Simulation summary

Crystal, Case, Method, Result
4H-silicon carbide, "silicon-site gold (AuSi), 4H polytype, charge 0, spin 3/2, on the hexagonal site of Si, about C3v symmetry, nucleus: Si with 4 C at 1.85 to 1.89 Å, 3.11 Å from the atom with the most spin, mean of 6 alike", PBEsol on HSE06 geometries, local spin population from Voronoi analysis 0.023 electrons
InGaAs2, "recoiling Ga atom, CuAu-ordered zinc blende structure, bonded to 4 As, 144-atom cell at 0 K, kicked about 3° off [111], 5° from pointing at a bonded neighbour, on a line that passes 0.2 Å from the As atom 2.5 Å ahead, one trajectory after a recoil of 13.1 eV", r2SCAN molecular dynamics, shortest Ga-In interatomic distance in the supercell during the trajectory 2.48 Å; d_min(In–In) reached in the cell 2.65 Å